{"compound": "Cs2AgRhCl6", "space_group": "Fm-3m", "method": "r²SCAN+rVV10", "effective hole mass mh* along the direction of smallest mass [m_e]": 4.92, "largest principal effective mass of holes [m_e]": 4.92, "valence-band DOS effective mass [m_e]": 15.48, "VB1–VB2 splitting at the VBM [eV]": 0.00, "minimum splitting between the top two valence bands near the VBM [eV]": 0.00, "depth of the highest opposite-spin valence state below the valence band maximum [eV]": 0.00}